Crystal	Case	Method	Remark	Thermodynamic threshold (T = 0 K) [eV]
the gas-phase dissociative ionization e⁻ + RhCp(NCMe) → Rh(NCMe)⁺ (rearranged) + Cp + 2 e⁻	NCMe: acetonitrile	r²SCAN-D4//ωB97X-D3(BJ)	not checked against measurements	10.09
Cl⁻ production by DEA to gas-phase BCl2(NC4H8) with BCl(NC4H8) as the neutral fragment	ligand: pyrrolidino	B2GP-PLYP-D3(BJ)//ωB97X-D3(BJ)	not checked against measurements	1.64
gas-phase ion-pair formation e⁻ + Ta(NtBu)F → Ta(NtBu)⁺ + F⁻ + e⁻	-	CCSD(T)//ωB97X-D3(BJ)	not checked against measurements; a ground state's spin is unsure	9.71
gas-phase dissociative ionization e⁻ + PH(NEt2)2 → PH(NEt2) + NEt2⁺ (rearranged) + 2 e⁻	-	PBE0-D3(BJ)//ωB97X-D3(BJ)	not checked against measurements	7.81